MoO2Cl2 adsorbed on a full inhibitor layer of trimethoxy(propyl)silane (bound by Si(nPr)(OMe)3 → SiC6H15O3* + ½ H2; 1.9 per nm²), less one molecule per cell, on clean (0001) surface of ruthenium (supercell area 1.57 nm², p_gas = 10 Pa) was studied in transition-state theory on r2SCAN+rVV10 (remark: not checked against measurements; with estimated vibrations), where its log10 of the equilibrium fractional coverage by the intact molecule, ignoring reactions (400 °C) equals 0.0.

Within transition-state theory on rev-vdW-DF2//r2SCAN+rVV10, Mo(CO)6 adsorbed on a full inhibitor layer of butyl(dimethylamino)dimethylsilane (bound by SiMe2(nBu)(NMe2) + H* → SiC6H15* + C2H7N; 2.1 per nm²), less one molecule per cell, on a-SiO2 with a surface OH coverage of 4.1 per nm² (supercell area 1.45 nm², p_gas = 10 Pa) (remark: not checked against measurements; one patch of a glass that a learned potential made; the slab has a lower form; with estimated vibrations) is found to have a log10 of the equilibrium fractional coverage by the intact molecule, ignoring reactions (250 °C) of -8.8.

Within transition-state theory on rev-vdW-DF2//r2SCAN+rVV10, (cyclopentadienyl)tris(dimethylamido)hafnium adsorbed on a full inhibitor layer of iodoethane (bound by EtI → C2H5* + I*; 1.7 per nm²), less one molecule per cell, on a-HfO2 with a surface OH coverage of 6.7 per nm² (supercell area 1.19 nm², p_gas = 10 Pa) (remark: not checked against measurements; one patch of a glass that a learned potential made; with estimated vibrations) is found to have a log10 of the equilibrium fractional coverage by the intact molecule, ignoring reactions (250 °C) of -5.2.

Within transition-state theory on HSE06-D3(BJ)//r2SCAN+rVV10, RuO4 adsorbed on a full inhibitor layer of 2,2,6,6-tetramethyl-3,5-heptanedione (enol) (bound by Hthd + NH2* → C11H19O2* + NH3; 1.7 per nm²) on amorphous Si3N4 with 4.3 NH2 and 4.3 NH per nm² (1.16 nm² cell, gas at 10 Pa) (remark: not checked against measurements; its electronic state is in doubt; one patch of a glass that a learned potential made; the slab has a lower form; with estimated vibrations) is found to have a log10 of the equilibrium fractional coverage by the intact molecule, ignoring reactions (250 °C) of -8.6.

Within transition-state theory on rev-vdW-DF2//r2SCAN+rVV10, bis(ethylbenzene)molybdenum adsorbed on a full inhibitor layer of acetic acid (bound by AcOH + OH* → C2H3O2* + H2O; 5.4 per nm²) on a-Al2O3 with a surface OH coverage of 7.2 per nm² (supercell area 1.11 nm², p_gas = 10 Pa) (remark: not checked against measurements; one patch of a glass that a learned potential made; the reference layer relaxed to a lower form; the slab has a lower form; with estimated vibrations) is found to have a log10 of the equilibrium fractional coverage by the intact molecule, ignoring reactions (250 °C) of -9.0.

Bis(ethylcyclopentadienyl)ruthenium adsorbed on a full inhibitor layer of aniline (bound by aniline → C6H6N* + ½ H2; 2.0 per nm²) on bare W(110) (1.48 nm² cell, gas at 10 Pa) was studied in transition-state theory on optB88-vdW//r2SCAN+rVV10 (remark: not checked against measurements; with estimated vibrations), where its log10 of the equilibrium fractional coverage by the intact molecule, ignoring reactions (250 °C) equals -3.6.

Within transition-state theory on rev-vdW-DF2//r2SCAN+rVV10, (benzene)(1,3-cyclohexadiene)ruthenium adsorbed on a full inhibitor layer of acetic acid (bound by AcOH → C2H3O2* + ½ H2; 5.6 per nm²), less one molecule per cell, on bare (100) face of TiN (supercell area 1.78 nm², p_gas = 10 Pa) (remark: not checked against measurements; its electronic state is in doubt; with estimated vibrations) is found to have a log10 of the equilibrium fractional coverage by the intact molecule, ignoring reactions (250 °C) of -6.3.

Within transition-state theory on optB88-vdW//r2SCAN+rVV10, trimethylindium adsorbed on bare Mo(110) (1.12 nm² cell, gas at 10 Pa) (remark: not checked against measurements) is found to have a log10 of the equilibrium fractional coverage by the intact molecule, ignoring reactions (250 °C) of -8.0.